{"formula": "diffusion of the Ti self-interstitial along the coincidence interface of C54 TiSi2(001) with N-terminated wurtzite AlN(000-1)", "case": "4 surface cells matched to 9, twisted by 0.1°, AlN under 2.5% and 1.9% strain, shortest axis taken as a and longest as c", "xc": "RPBE", "remark": "the same calculation in r2SCAN missed its lab check; an idealized interface; the defect's lowest form includes an antisite, and might come apart; a path might leave an antisite behind", "lowest activation energy for migration along the boundary minus that in the bulk [eV]": 0.44, "migration barrier in the easiest direction minus the bulk's, plus the segregation energy [eV]": -2.53}
{"formula": "diffusion of the pair of substitutional Si and a vacancy on Ni sites along the Σ9 (221)[1-10] symmetric tilt grain boundary in CsCl-type NiAl", "xc": "RPBE", "remark": "not checked against measurements; a path might leave an antisite behind; the defect's lowest form includes an antisite, and might come apart; a lower path may exist", "lowest activation energy for migration along the boundary minus that in the bulk [eV]": -0.06, "migration barrier in the easiest direction minus the bulk's, plus the segregation energy [eV]": -1.70}